Calculated properties

DFT-PBEsol predicts that a neutral Ni vacancy (12-fold site) in Ni5InTe [P4/mmm] (28-atom cell) has an electronic density of states near the Fermi level (within about 0.4 eV) of 0.605 states/eV per atom.

DFT-HSE06 predicts that a neutral Pt vacancy in PtNi2Si3 [R3m] (24-atom cell) has an electronic density of states near the Fermi level (within about 0.4 eV) of 0.307 states/eV per atom.

DFT-r2SCAN gives Nb3Co8Al [P3m1] an electronic density of states near the Fermi level (within about 0.4 eV) of 1.059 states/eV per atom, a spin polarization P close to the Fermi level of -29.81 % and a maximum site-projected spin moment of 1.784 μ_B.

DFT-PBEsol predicts that iodine replacing tellurium (I_Te) in rock-salt GaTe [Fm-3m, No. 225] (1 of 16 replaced) has an electronic density of states near the Fermi level (within about 0.4 eV) of 0.394 states/eV per atom.

DFT-r2SCAN gives gallium replacing aluminum (Ga_Al) in AlFeGe [P42/mmc, No. 131] (Ga doping level: 12.5%) an electronic density of states near the Fermi level (within about 0.4 eV) of 0.606 states/eV per atom.

DFT-r2SCAN gives CHf2Tl MAX phase (remark: doubtful) an electronic density of states near the Fermi level (within about 0.4 eV) of 0.243 states/eV per atom.

DFT-PBEsol predicts that O substituting for N (next to 4 Nb and 2 Zr) in ZrNbCN [Pmm2] (1 in 8) has an electronic density of states near the Fermi level (within about 0.4 eV) of 0.302 states/eV per atom.

BLYP predicts that a neutral hafnium monovacancy (V_Hf) (next to 8 Ru) in Hf3IrRu2 [P4/mmm, No. 123] (supercell of 24 atoms) has an electronic density of states near the Fermi level (within about 0.4 eV) of 0.327 states/eV per atom.

BEEF-vdW gives Ag2Pt [P2/m, No. 10] an electronic density of states near the Fermi level (within about 0.4 eV) of 0.399 states/eV per atom.

AM05 predicts that Ni substituting for Ta in Ta2Si [I4/mcm] (1 in 16) has an electronic density of states near the Fermi level (within about 0.4 eV) of 0.580 states/eV per atom.

BLYP gives Ba3Fe2O9Pb [P-3m1, No. 164] an electronic density of states near the Fermi level (within about 0.4 eV) of 0.226 states/eV per atom, a spin polarization P close to the Fermi level of -12.07 % and a maximum site-projected spin moment of 2.976 μ_B.

HISS predicts that a neutral N vacancy (next to 1 Nb and 5 Ti) in HfTi4NbN6 [Pm] (24-atom cell) has an electronic density of states near the Fermi level (within about 0.4 eV) of 0.319 states/eV per atom.

DFT-HSE06 predicts that a neutral aluminum monovacancy (V_Al) in Al2LaSc [Fm-3m, No. 225] (supercell of 64 atoms) has an electronic density of states near the Fermi level (within about 0.4 eV) of 0.380 states/eV per atom.

DFT-r2SCAN gives Ge2Pt7Zr [Fmmm, No. 69] an electronic density of states near the Fermi level (within about 0.4 eV) of 0.259 states/eV per atom.

DFT-HSE06 gives GeNTi2 [R-3m, No. 166] an electronic density of states near the Fermi level (within about 0.4 eV) of 0.487 states/eV per atom.

DFT-r2SCAN predicts that hafnium replacing zirconium (Hf_Zr) (next to 4 Au, 4 In and 4 Zr) in Au2InZr3 [P4/mmm, No. 123] (1 of 12 replaced) has an electronic density of states near the Fermi level (within about 0.4 eV) of 0.851 states/eV per atom.

DFT-r2SCAN gives a neutral bismuth monovacancy (V_Bi) in As2BiY3 [P-3m1, No. 164] (supercell of 24 atoms) an electronic density of states near the Fermi level (within about 0.4 eV) of 0.286 states/eV per atom.

DFT (LDA) predicts that AuIr2LuMg3Y2 [Amm2, No. 38] has an electronic density of states near the Fermi level (within about 0.4 eV) of 0.604 states/eV per atom.

TM predicts that neutral antisite indium on the rhodium sublattice (In_Rh) in BInNiRh2 [P4/mmm, No. 123] (supercell of 30 atoms) has an electronic density of states near the Fermi level (within about 0.4 eV) of 0.435 states/eV per atom.

DFT-PBEsol predicts that Cu substituting for Zn in Rh2ZnSn4 [R-3m] (1 in 4) has an electronic density of states near the Fermi level (within about 0.4 eV) of 0.424 states/eV per atom.

DFT-HSE06 predicts that neutral antisite aluminum on the iron sublattice (Al_Fe) in Al3BaFe [Pm-3m, No. 221] (supercell of 35 atoms) has an electronic density of states near the Fermi level (within about 0.4 eV) of 0.239 states/eV per atom.

HISS gives germanium replacing silicon (Ge_Si) in LaNRu2Si2 [I4/mmm, No. 139] (Ge doping level: 25%) an electronic density of states near the Fermi level (within about 0.4 eV) of 0.167 states/eV per atom.

DFT-r2SCAN predicts that iron replacing manganese (Fe_Mn) in In2MnS2Se2 [Cm, No. 8] (1 of 4 replaced) has an electronic density of states near the Fermi level (within about 0.4 eV) of 0.172 states/eV per atom, a spin polarization P close to the Fermi level of 36.25 %, a total spin moment per cell of 0.755 μ_B and a maximum site-projected spin moment of 4.219 μ_B.

DFT-HSE06 gives molybdenum replacing antimony (Mo_Sb) in C2Hf4SbTe [P-6m2, No. 187] (1 of 4 replaced) an electronic density of states near the Fermi level (within about 0.4 eV) of 0.251 states/eV per atom.

HSE06+D3(BJ) predicts that MoS3TaTe [Pm, No. 6] has an electronic density of states near the Fermi level (within about 0.4 eV) of 0.238 states/eV per atom.

rVV10 predicts that a neutral U-on-W antisite in UWB4 [Cmmm] (24-atom cell) has an electronic density of states near the Fermi level (within about 0.4 eV) of 0.788 states/eV per atom, a spin polarization P close to the Fermi level of 7.31 % and a maximum site-projected spin moment of 0.746 μ_B.

DFT-HSE06 gives a neutral Ga vacancy in BaPd3Ga2 [P6/mmm] (36-atom cell) an electronic density of states near the Fermi level (within about 0.4 eV) of 0.251 states/eV per atom.

AM05 predicts that AuNi2Zn [P4/mmm, No. 123] has an electronic density of states near the Fermi level (within about 0.4 eV) of 1.077 states/eV per atom, a spin polarization P close to the Fermi level of -25.88 % and a maximum site-projected spin moment of 0.242 μ_B.

r2SCAN+rVV10 gives Bi3Ge4InTe10 [Pm, No. 6] an electronic density of states near the Fermi level (within about 0.4 eV) of 0.205 states/eV per atom.

optB88-vdW gives a neutral Rh vacancy (site 1 of 2) in BaRh3Ge2 [Imma] (36-atom cell) an electronic density of states near the Fermi level (within about 0.4 eV) of 0.405 states/eV per atom.

DFT-r2SCAN predicts that aluminum replacing tin (Al_Sn) in AuSn2 [C2/c, No. 15] (1 of 16 replaced) has an electronic density of states near the Fermi level (within about 0.4 eV) of 0.406 states/eV per atom.

MGGAC predicts that Ta3Mo5 [I4mm] has an electronic density of states near the Fermi level (within about 0.4 eV) of 0.518 states/eV per atom.